DFT results

beta-Ga2O3 in C2/m, (100) surface, 17.9 Å film | HSE06@PBE | VBM depth below vacuum: 8.39 eV
tetragonal BaCdAsF in P4/nmm, (100) surface plane, thickness t = 4.4 Å | PBE0@PBE | VBM depth below vacuum: 4.39 eV
Ge-I, (110) surface plane, film thickness: 4.0 Å, termination: H | RPBE | VBM depth below vacuum: 4.93 eV
CaF2, film with its surfaces parallel to the (010) planes, about 8 Å thick, with hydrogen in place of the outermost fluorine | DFT-PBE | VBM depth below vacuum: 5.40 eV
K2TiF6 in P-3m1, (10-10) surface, 20.2 Å film | DFT-PBE | VBM depth below vacuum: 7.40 eV
InSbSe2Te, two-dimensional crystal | HSEsol (remark: doubtful) | VBM depth below vacuum: 5.60 eV
Bi2Sb2SeTe5, neutral Bi-on-Sb antisite in a sheet, 20-atom cell | DFT-PBE | VBM depth below vacuum: 5.19 eV
chalcopyrite CuGaS2, (110) surface plane, thickness t = 5.7 Å | DFT-PBE | VBM depth below vacuum: 5.51 eV